Simulation summary

Al₆AsNP₄ (P3m1, no. 156) / OFR2 / harmonic mean of the directional hole effective masses 0.366 mₑ
Ba₂BiLi₂Sb (P6̄m2, no. 187) / rVV10 / harmonic mean of the directional hole effective masses 0.188 mₑ
As₂AuCu₅ (I4/mmm, no. 139) / DFT-r2SCAN (remark: doubtful) / harmonic mean of the directional hole effective masses 0.610 mₑ
BTeF (Amm2) / mBEEF / harmonic mean of the directional hole effective masses 0.634 mₑ